r²SCAN molecular dynamics run on aminated monoclinic HfO2(001), with 3.8 bridging NH2 and 3.8 bridging OH per nm², then modified (added HCl: 1.9 per nm²), recoil ejection of Cl from the surface, kick along the outward normal to the Cl atom, which has 2 Cl-Hf bonds to the surface and lies 0.96 Å below the highest atom, 1.06 nm² cell at 0 K, one trajectory after a recoil of 6.975 eV finished: force on chlorine directed back towards the surface at 8.68 fs = 1.16 eV/Å, force on chlorine directed back towards the surface at 17.68 fs = 1.08 eV/Å, force on chlorine directed back towards the surface at 26.68 fs = 0.92 eV/Å, force on chlorine directed back towards the surface at 35.68 fs = 0.84 eV/Å, force on chlorine directed back towards the surface at 46.18 fs = 0.78 eV/Å, force on chlorine directed back towards the surface at 55.18 fs = 0.74 eV/Å